First-principles data

Cᵢ in elemental silicon (charge +1, 1 unpaired electron, no free-carrier scattering, 1e20 defects/cm³) was studied in HSE06 (partly with r2SCAN force constants) + T-matrix and Boltzmann transport (remark: the same calculation in r2SCAN missed its lab check on dopants that give free carriers; leaves out scattering by the defect's spin or reorientation; from a small supercell, whose images affect the defect strongly), where its phonon thermal conductivity at 300 K including only the defect's force-constant perturbation and not its mass equals 82.2 W/(m·K). Within r2SCAN + T-matrix and Boltzmann transport, S_C in 4H-carborundum (4H polytype, hexagonal (h) C site, charge +2, no free-carrier scattering, 1e20 defects/cm³, averaged over directions) (remark: this method missed its lab check on dopants that give free carriers; the defect's scattering is probably a little low) is found to have a lattice thermal conductivity κL at 300 K including only the force-constant perturbation of the defect of 331 W/(m·K). Zn_In in indium monoarsenide (charge -1, no free-carrier scattering, 1e20 defects/cm³) was studied in HSE06 (partly with r2SCAN force constants) + T-matrix and Boltzmann transport (remark: the same calculation in r2SCAN missed its lab check on dopants that give free carriers; the defect's scattering is probably a little low; the change in the bonds probably reaches beyond the atoms calculated), where its lattice thermal conductivity κL at 300 K including only the force-constant perturbation of the defect equals 25.6 W/(m·K). Within HSE06 (partly with r2SCAN force constants) + T-matrix and Boltzmann transport, Ti_B in zinc blende boron monoarsenide (neutral, 1 unpaired electron, Ti relaxed off the site, like an interstitial beside a vacancy, 1e20 defects/cm³) (remark: the same calculation in r2SCAN missed its lab check; leaves out scattering by the defect's spin or reorientation; rough, as its electronic state depends on the k-points) is found to have a phonon thermal conductivity at 300 K with mean free paths limited to 20 nm by boundary scattering of 13.7 W/(m·K), a phonon thermal conductivity at 300 K with mean free paths limited to 100 nm by boundary scattering of 25.2 W/(m·K) and a phonon thermal conductivity at 300 K with mean free paths limited to 1000 nm by boundary scattering of 37.7 W/(m·K).